amorphous InGaZnO4, O atom (bonded to 2 Ga and 1 Zn; 3.54 Å from the defect) at interstitial H (charge +1; as a hydroxyl; nearest metals Zn at 2.2 Å, Zn at 2.4 Å, In at 2.5 Å, Ga at 2.7 Å and Ga at 2.8 Å) | r²SCAN (remark: not checked against measurements; a learned potential made the glass; without the cell's charged background, about 0.2 eV higher per unit of positive charge; with the core hole its sign may differ) | initial-state O 1s core-level binding energy shift relative to the O average in the defect-free film -0.13 eV | defect-induced initial-state shift in the O 1s binding energy of the same atom 0.09 eV